First-principles data

| Formula | Space group | Case | Method | Remark | Result |
|---|---|---|---|---|---|
| P substituting for B in free-standing single-layer h-BN | - | - | rev-vdW-DF2 | - | most stable charge state for E_F at midgap 0.00 e |
| ZrCl4 adsorbed on bare Ru(0001) | - | coverage 0.99 per nm², intact | RPA@PBEsol//r2SCAN+rVV10 | not checked against measurements | energy of adsorption, negative when adsorption is favorable -2.69 eV |
| upward diffusion of subsurface boron at the Al/Ni-terminated (110) facet of NiAl | - | 1.4 boron atoms per square nanometer, reaching the best surface site from the best buried site no deeper than 2.15 Å | r2SCAN+rVV10 + harmonic transition-state theory on rescaled rev-vdW-DF2 geometries and vibrations | not checked against measurements | log10 k (k in s⁻¹) at 200 °C 11.7; log10 k (k in s⁻¹) at 300 °C 11.9; log10 k (k in s⁻¹) at 400 °C 12.1 |
| tetragonal PbTiO3 | P4mm | Ta_i, optimal growth conditions for doping, Ta at -4.48 eV on a chemical-potential scale where the pure element is 0 | r2SCAN with HSE06 band edges | a lower state may be missing; an unsure finite-size correction; the guest may have taken a host atom's site; not checked against measurements | formation energy in the +5 charge state with the Fermi level at the valence band maximum -4.33 eV; E_form (E_F at midgap) 3.31 eV |